First-principles data

surface reaction CHCCHCHCC(ads) + O(ads) → CCCHCHCC(ads) + OH(ads) on Mo(111) / harmonic transition-state theory on RPBE//rev-vdW-DF2 / base-10 logarithm of the per-site forward rate constant in s⁻¹ at 200 °C and unit coverages: 1.8 / base-10 logarithm of the per-site forward rate constant in s⁻¹ at 300 °C and unit coverages: 3.7 / base-10 logarithm of the per-site forward rate constant in s⁻¹ at 400 °C and unit coverages: 5.1 / log10(k_rev/s⁻¹) at 300 °C, per site at unit coverages: 4.6
the reaction Ru(EtCp)2* → Ru(EtCp)* + (EtCp)* on Ru(0001) precovered with 7.5 NH per nm², 1.59 nm² cell / harmonic transition-state theory on RPBE//rev-vdW-DF2 (remark: a lower path, on which other bonds change too, may exist; the path may rise further; only an estimate, as no saddle converged; may be too fast, as any rise to the separated fragments isn't counted; the reactant is unbound in this method, so this means little) / log10 of the forward rate constant in s⁻¹ at 200 °C: -21.2 / log10 of the forward rate constant in s⁻¹ at 300 °C: -15.1 / log10 of the forward rate constant in s⁻¹ at 400 °C: -10.8
reaction Rh(acac)(cod)* → Rh(CH3C(O)CHC(CH2)O)(cod)* + H* on Rh(111) precovered with 10.2 H per nm², 1.57 nm² cell, acac: acetylacetonate, cod: 1,5-cyclooctadiene / harmonic transition-state theory on rev-vdW-DF2 (remark: this method missed its lab check on clean surfaces' barriers; may be too fast, as any rise to the separated fragments isn't counted) / log10 of the forward rate constant in s⁻¹ at 200 °C: 8.1 / log10 of the forward rate constant in s⁻¹ at 300 °C: 9.0 / log10 of the forward rate constant in s⁻¹ at 400 °C: 9.6
the reaction MoO2Br2* + Si* → MoO2Br* + SiBr* on Si-terminated tetragonal MoSi2(112) precovered with 12.1 O per nm², 1.24 nm² cell / harmonic transition-state theory on r2SCAN+rVV10//rev-vdW-DF2 (remark: the same calculation in rev-vdW-DF2 missed its lab check on clean surfaces' barriers; the surface itself rearranges; the layer rearranges into a higher form than its reference, and a lower one may exist; it may split as it lands; the layer has a lower arrangement that the search missed; the barrier may be too high, as the path starts above the reactants' lowest state; the saddle has no imaginary mode on a rigid slab; may include a further rebuilding of the surface) / base-10 logarithm of the per-site forward rate constant in s⁻¹ at 200 °C and unit coverages: -21.5 / base-10 logarithm of the per-site forward rate constant in s⁻¹ at 300 °C and unit coverages: -15.9 / base-10 logarithm of the per-site forward rate constant in s⁻¹ at 400 °C and unit coverages: -12.0